Within HSE06, BC3Co2La2 [P1] is found to have a calculated Eg of 0.00 eV.
Within PBEsol, AuPt2Zn6 [C2/m] is found to have a volume per atom of 14.2 Å³/atom.
Ag2Ba2Ca3 [C2/m] was studied in HSE03, where its density of electronic states g(E) within roughly 0.2 eV on either side of the Fermi level equals 0.779 states/eV per atom.
Within HSE06, the (100) surface plane of Hf4Rh3Ru [I4/mmm] (film thickness 6.8 Å) is found to have a calculated Eg of 0.00 eV.
Within mBEEF, the (110) surface plane of AsBiSe [Pnma] (film thickness 8.7 Å) is found to have an electron affinity χ of 3.98 eV.
Within r2SCAN, Co3Sn2 [C2/m] (remark: doubtful) is found to have a density of electronic states g(E) within roughly 0.4 eV on either side of the Fermi level of 0.562 states/eV per atom and a spin polarisation of the electronic states near the Fermi level of -35.89 %.
Within r2SCAN, the (101) surface plane of Ag4MgPd5 [P4/mmm] (film thickness 9.3 Å) is found to have a density of electronic states g(E) within roughly 0.2 eV on either side of the Fermi level of 0.315 states/eV per atom.
Ba3LiO9Ta2 [P-3m1] was studied in r2SCAN, where its lattice parameter a equals 5.806 angstrom and its cell parameter along the c axis equals 7.199 angstrom.